{"compound": "BrClO₂Y₂", "space_group": "P4mm, no. 99", "system": "face: (0 0 1)", "method": "r2SCAN+rVV10", "average surface energy γ_avg of the Wulff particle [J/m2]": 0.44, "largest {hkl} Wulff area fraction [%]": 71, "flatness of the Wulff construction": 5.46, "elongation of the crystal's equilibrium form": 1, "sphericity of the Wulff shape": 0.60, "formation energy of a 5 nm nanoparticle [eV/atom]": -3.278}
{"compound": "rock-salt LaN", "space_group": "Fm3̄m, no. 225", "method": "r²SCAN", "average surface energy γ_avg of the Wulff particle [J/m2]": 0.60, "largest {hkl} Wulff area fraction [%]": 100, "flatness of the Wulff construction": 1, "elongation of the crystal's equilibrium form": 1, "sphericity of the Wulff shape": 0.81, "formation energy of a 5 nm nanoparticle [eV/atom]": -1.414}
{"compound": "BaO₅Sr₂Ti", "space_group": "P4/mmm, no. 123", "method": "r²SCAN", "average surface energy γ_avg of the Wulff particle [J/m2]": 0.65, "largest {hkl} Wulff area fraction [%]": 53, "flatness of the Wulff construction": 1.54, "elongation of the crystal's equilibrium form": 1, "sphericity of the Wulff shape": 0.80, "formation energy of a 5 nm nanoparticle [eV/atom]": -3.108}
{"compound": "BaHfN₂", "space_group": "P4/nmm, no. 129", "method": "r²SCAN", "average surface energy γ_avg of the Wulff particle [J/m2]": 0.91, "largest {hkl} Wulff area fraction [%]": 47, "flatness of the Wulff construction": 1.91, "elongation of the crystal's equilibrium form": 1, "sphericity of the Wulff shape": 0.83, "formation energy of a 5 nm nanoparticle [eV/atom]": -1.429}
{"compound": "Sc2HCl", "space_group": "P3m1", "system": "face: (0 0 1)", "method": "r²SCAN", "average surface energy γ_avg of the Wulff particle [J/m2]": 0.67, "largest {hkl} Wulff area fraction [%]": 28, "flatness of the Wulff construction": 2.23, "elongation of the crystal's equilibrium form": 1, "sphericity of the Wulff shape": 0.85, "formation energy of a 5 nm nanoparticle [eV/atom]": -0.955}